Simulation summary

Compound & Case & Method & Remark & Initial-state ΔBE(O 1s) vs. the O mean in the defect-free film [eV] & Initial-state chemical shift of the O 1s XPS binding energy from the same atom's defect-free value [eV] \\
\hline
a-InGaZnO$_4$ (cooling rate 270 K/ps) & O atom (bonded to 2 In and 1 Ga; 1.81 Å from the defect) at an O vacancy (charge +2; the missing O was bonded to 1 In, 1 Ga and 1 Zn; nearest metals In at 1.9 Å, Zn at 2.0 Å, Ga at 2.5 Å, Ga at 3.1 Å and Ga at 3.3 Å) & r²SCAN & not checked against measurements; a learned potential made the glass; without the cell's charged background, about 0.2 eV higher per unit of positive charge; with the core hole its sign may differ & 0.26 & 0.28 \\